crystal & space group & case & method & remark & workfunction [eV] & lab value \\
\hline
tetragonal HgMgS$_2$(110) slab & P4/mmm & 8.1 Å film & LDA & - & 5.2 & - \\
orthorhombic CoMnB$_4$(110) slab & Pmm2 & 9.4 Å film & LDA & doubtful & 5.4 & - \\
TaTiSi2 & - & (100) film, about 7 Å thick (on the ordered crystal's own axes), with Nb for the outermost Ti & PBEsol & - & 4.2 & - \\
rhombohedral In$_2$Te$_3$ & R-3m & ultrathin sheet, 1 layer & LDA & - & 5.5 & - \\
tetragonal CdZnO$_2$(110) slab & P4/mmm & 11.5 Å film & PBEsol+D4 & - & 4.7 & - \\
Zr$_2$Hf$_2$Te$_5$Se$_3$ & - & ultrathin sheet & PBEsol & - & 4.9 & - \\
trigonal MoVO$_2$(10-10) slab & P-3m1 & 7.1 Å film & PBEsol & doubtful: the cells may differ in a second way, such as a distortion that only some of them made, so their differences needn't come from the stated change & 4.0 & - \\
BiSbTe3 & - & neutral Te-on-Bi antisite in a sheet, 20-atom cell & PBE & - & 4.6 & - \\
orthorhombic Si$_2$CGe(100) slab & Pmn2$_1$ & 5.2 Å film & WC & - & 4.8 & - \\
L12 FePd$_3$(111) slab & Pm-3m & 8.8 Å film & PBE & - & 5.0 & - \\
orthorhombic ZrHf$_2$C$_3$(001) slab & Immm & 19.5 Å film & PBE & - & 3.5 & - \\
NaGa4 & I4/mmm & (100) surface, 4.2 Å film & r²SCAN & - & 3.7 & - \\
Al2Cu & P-3m1 & (10-10) surface, 10.0 Å film & PBEsol & - & 4.1 & - \\
monoclinic NiPtGeSi(010) slab & P2$_1$/m & 5.3 Å film & r²SCAN & - & 4.8 & - \\
MoGeSi & Cmcm & (001) surface, 9.3 Å film & optB88-vdW & - & 4.3 & - \\
Pt & Fm-3m & (001) surface, 7.9 Å film & r2SCAN+SOC & - & 5.6 & Pt (Fm-3m): work function = 5.64 eV (polycrystal, photoelectric effect) \\
manganosite (MnO) & - & (110) slab, 9.4 Å film & LDA & not the ground state & 2.9 & - \\
NiAs-type CrSb(11-20) slab & - & 4.0 Å film & revPBE & - & 5.0 & - \\
Ga-I(010) slab & - & 7.6 Å film & PBEsol & - & 4.4 & Ga (Cmce): work function = 4.2 eV (metallic) \\
TaNbC2 & P4/mmm & (110) surface, 4.4 Å film & rev-vdW-DF2 & - & 3.8 & - \\
orthorhombic CoFeB(010) slab & Ima2 & 5.0 Å film & PBE & - & 3.9 & - \\
rhombohedral GeBi$_2$I$_2$ & R-3m & ultrathin sheet, 1 layer & LDA & - & 5.0 & - \\
C14 Laves phase CaLi2 & P63/mmc & (10-10) surface, 5.3 Å film & r²SCAN & - & 2.8 & - \\
MnP & Pnma & (100) surface, 7.7 Å film & LDA & - & 4.9 & - \\
monoclinic Ga$_6$NbTa(010) slab & C2/m & 7.7 Å film & PBE & - & 4.3 & - \\
orthorhombic BiGaFeMn(100) slab & Pmn2$_1$ & 8.2 Å film & PBEsol & - & 4.3 & - \\
Heusler AlRu$_2$Nb(110) slab & - & 8.7 Å film & PBEsol & - & 4.6 & - \\
hexagonal NiPd(11-20) slab & P-6m2 & 8.0 Å film & PBEsol & - & 4.8 & - \\
In$_3$Y & - & (111)-oriented film, about 10 Å thick & WC & - & 3.8 & - \\
L12 Ni3Fe & Pm-3m & (111) surface, 8.1 Å film & PBEsol & - & 5.2 & - \\
PtGe & - & (010)-oriented film, about 7 Å thick & PBEsol & - & 4.8 & - \\
tetragonal Fe$_2$CsSiAs(100) slab & I4mm & 3.7 Å film & PBE & - & 3.8 & - \\